First-principles data

With PET-OMat-S (machine-learned potential), we obtain for cadmium at the scandium position (Cd(Sc)) (site 2 of 3) in ScYN₂ (space group P3m1, trigonal) (1 out of 9) a substitution energy of 5.55 eV.
Calculations on HfTe2 (space group P63mc) with PBE+D3(BJ) yield a volume of 29.2 Å³/atom.
With DFT (LDA), we obtain for a (001) slab of MnFe₂Ni₃ (space group P2/m, monoclinic) (6.1 Å thick film) a work function of 4.95 eV.
With DFT (LDA), we obtain for a neutral nitrogen monovacancy (V(N)) (next to 4 Nb and 2 Ta) in ordered Ta₀.₂₅Nb₀.₇₅N (space group Cm, monoclinic) (24-atom simulation cell) a density of states within about 0.4 eV of the Fermi level of 0.280 states/eV per atom.
Calculations on a (010) slab of Al₂B₃P₅ (space group Cm, monoclinic) (6.8 Å thick film) with WC yield an electron affinity of 4.77 eV.
With PBE0+D3(BJ)-ATM, we obtain for B1 AlN a theoretical widest gap near the Fermi level of 6.793 eV and a theoretical gap between filled and empty levels of 6.793 eV. Measurements on AlN (hexagonal, P63mc) find a band gap of 5.9 eV (293 K).
Calculations on a neutral Mo vacancy in TaMoCo6 (space group P4/mmm) (32-atom cell, from the pure elements) with PET-OMat-S (machine-learned potential) yield a formation energy of 2.98 eV.
With MACE-MPA-0 (machine-learned potential), we obtain for Ga₄PN₂As (space group Pmm2, orthorhombic) a volume of 16.6 Å³/atom.